DFT results

Task: estimate the HSE06 hybrid DFT result for C_Al in sodalite-type tetracalcium trialuminate (1 in 12).
Answer: calculated largest energy gap near the Fermi level 5.286 eV and calculated E_LUMO − E_HOMO 0.000 eV

Q: What does HSE06 hybrid DFT give for Rb_Tl (8-fold site) in Tl3CoCl5 [I4/mcm] (1 in 12)?
A: The calculated largest energy gap near the Fermi level is 3.861 eV, the calculated E_LUMO − E_HOMO is 3.861 eV, the cell spin magnetic moment is 12 μ_B and the largest local magnetic moment (spin contribution) is 2.642 μ_B.